Simulation summary

## the reaction Al(EtCp)I2* → Al(EtCp)I* + I* on Al-terminated Ni2Al3(10-11)
harmonic transition-state theory on rev-vdW-DF2 results
remark: this method missed its lab check on barriers
common logarithm of the rate constant of the back reaction in s⁻¹ per site, at 300 °C and unit coverages: 9.9
log10 of the reactive uptake coefficient per gas-surface collision at T = 300 °C: 0.0

## reaction O2* → 2 O* on Ru(10-15) precovered with 1.2 dmpd per nm², 1.69 nm² cell, dmpd: 2,4-dimethylpentadienyl
harmonic transition-state theory on RPBE//rev-vdW-DF2 results
common logarithm of the rate constant of the back reaction in s⁻¹ per site, at 300 °C and unit coverages: -16.5